Computed values

- HgBeZn2S4 in R3m: GGA-PBEsol single-crystal elastic constant C13 50.40 GPa, single-crystal elastic constant C33 157.2 GPa, single-crystal elastic constant C44 26.77 GPa, νH 0.323, speed of sound (longitudinal, polycrystalline) 4.772 km s⁻¹, aggregate shear-wave velocity VS 2.439 km s⁻¹
- CsAgCaTe2 in I-4m2: GGA-PBEsol single-crystal elastic constant C13 11.45 GPa, single-crystal elastic constant C33 26.11 GPa, single-crystal elastic constant C44 8.73 GPa, speed of sound (longitudinal, polycrystalline) 2.555 km s⁻¹
- CuNi3Fe2 in P4/mmm: r2SCAN meta-GGA single-crystal elastic constant C13 163.5 GPa, single-crystal elastic constant C33 268.0 GPa, single-crystal elastic constant C44 118.1 GPa, maximum atom-resolved spin moment 2.976 Bohr magnetons, νH 0.323, speed of sound (longitudinal, polycrystalline) 5.809 km s⁻¹
- ZnMn2Sc3 in P4/mmm: GGA-PBEsol single-crystal elastic constant C13 70.67 GPa, single-crystal elastic constant C33 101.2 GPa, single-crystal elastic constant C44 56.65 GPa, maximum atom-resolved spin moment 2.060 Bohr magnetons, νH 0.304, speed of sound (longitudinal, polycrystalline) 5.105 km s⁻¹
- CdTlSbCl6 in P312: GGA-PBEsol single-crystal elastic constant C13 13.33 GPa, single-crystal elastic constant C33 15.58 GPa, single-crystal elastic constant C44 7.29 GPa, νH 0.353, speed of sound (longitudinal, polycrystalline) 2.521 km s⁻¹, aggregate shear-wave velocity VS 1.200 km s⁻¹
- Al6PAs4Sb in P3m1: GGA-PBEsol single-crystal elastic constant C13 35.55 GPa, single-crystal elastic constant C33 143.8 GPa, single-crystal elastic constant C44 29.41 GPa, νH 0.277, empirical-model Hv 5.537 GPa, speed of sound (longitudinal, polycrystalline) 5.718 km s⁻¹
- CuScOS in R-3m: GGA-PBEsol single-crystal elastic constant C13 94.74 GPa, single-crystal elastic constant C33 220.1 GPa, single-crystal elastic constant C44 72.32 GPa, νH 0.314, speed of sound (longitudinal, polycrystalline) 6.619 km s⁻¹, aggregate shear-wave velocity VS 3.449 km s⁻¹
- Mg3BeSe2Te2 in R3m: GGA-PBEsol single-crystal elastic constant C13 30.21 GPa, single-crystal elastic constant C33 86.36 GPa, single-crystal elastic constant C44 13.79 GPa, νH 0.333, speed of sound (longitudinal, polycrystalline) 4.243 km s⁻¹, aggregate shear-wave velocity VS 2.121 km s⁻¹
- ordered Sn0.5Si0.25Ge0.25O2 in I-4m2: GGA-PBEsol single-crystal elastic constant C13 138.5 GPa, single-crystal elastic constant C33 422.9 GPa, single-crystal elastic constant C44 71.51 GPa, νH 0.321, speed of sound (longitudinal, polycrystalline) 7.235 km s⁻¹, aggregate shear-wave velocity VS 3.718 km s⁻¹
- Ba2CN2O in R-3m: GGA-PBEsol single-crystal elastic constant C13 49.21 GPa, single-crystal elastic constant C33 111.3 GPa, single-crystal elastic constant C44 6.65 GPa, νH 0.407, speed of sound (longitudinal, polycrystalline) 4.176 km s⁻¹, aggregate shear-wave velocity VS 1.655 km s⁻¹
- ScGa4AlN6 in P3m1: GGA-PBEsol single-crystal elastic constant C13 89.48 GPa, single-crystal elastic constant C33 371.4 GPa, single-crystal elastic constant C44 34.83 GPa, νH 0.331, speed of sound (longitudinal, polycrystalline) 7.249 km s⁻¹, aggregate shear-wave velocity VS 3.641 km s⁻¹
- ordered GaP0.8As0.2 in I-4: GGA-PBEsol single-crystal elastic constant C13 57.81 GPa, single-crystal elastic constant C33 129.4 GPa, single-crystal elastic constant C44 64.75 GPa, νH 0.241, empirical-model Hv 7.707 GPa, speed of sound (longitudinal, polycrystalline) 5.822 km s⁻¹